We ran DFT-HSE06 on the (110) surface of galena (PbS) [Fm-3m] (14.6 Å film) and found that its E_vac − E_CBM is 3.99 eV. Experimentally, PbS (Fm-3m) has an electron affinity of 4.6 eV (300 K).

We ran r2SCAN+D3(BJ) on a 2D form of tetragonal LaOBiS₂ [No. 129] (1L) and found that its E_vac − E_CBM is 4.15 eV.

When the (100) theta-alumina surface (11.6 Å thick) is calculated with DFT-PBEsol, the E_vac − E_CBM is 2.82 eV. In the lab, Al2O3 (phase not stated) shows an electron affinity of 1.35 eV.

When the (112̄0) rhombohedral Ga₄AlP₄As surface [No. 160] (3.9 Å thick) is calculated with DFT-PBEsol, the E_vac − E_CBM is 3.81 eV.

We ran PBEsol+D3 on the (010) surface of orthorhombic BaCl2 [Pnma] (7.0 Å film) and found that its E_vac − E_CBM is 2.08 eV.

We ran DFT-PBEsol on the (100) monoclinic Au₄O₃S₃ surface [No. 5] (12.9 Å thick) and found that its E_vac − E_CBM is 5.58 eV.

We ran HSEsol on the (112̄0) hexagonal-diamond germanium surface (4.0-Å-thick slab passivated with hydrogen) and found that its E_vac − E_CBM is 2.45 eV.

We ran MS2 on a sheet of SnPtS4 [C2/m] (1 layer) and found that its E_vac − E_CBM is 4.76 eV.